First-principles data

Al2SSeTe in Cm
functional: SevenNet-l3i5 (machine-learned potential)
lowest q = 0 optical phonon frequency ν_opt (minus sign if imaginary): 50.99 1/cm

AsCoPd in P4/nmm
functional: HSE
remark: doubtful: it includes the strain energy of another functional's geometry
heat of formation: -0.28 eV per atom

O8SSeTe2 in Cm, uniaxial strain ε = +0.5% along [010]
functional: TASK
m_h* (harmonic average over directions): 3.559 m_e

AsAu2Ca2Sb in P3m1, (0001)-plane biaxial strain: +2%
functional: GGA-PBEsol
DOS within ~0.2 eV of E_F: 0.071 states/eV per atom
ΔE vs. the undeformed cell: 8.414 meV/atom
average in-plane normal stress (+ tensile, − compressive): 2.799 GPa

NiSn2 in I4/mcm
functional: MACE-MPA-0 (machine-learned potential)
volume per atom: 19.4 Å^3/atom

As4BiLa5 in I4/mmm
functional: SevenNet-0 (machine-learned potential)
volume per atom: 31.1 Å^3/atom

Al7As7InSb in Cm
functional: evGW0@r2SCAN
calculated direct band gap: 1.873 eV

I2Mg, two-dimensional structure
functional: DFT-LDA
electron effective mass m*: 0.37 m_e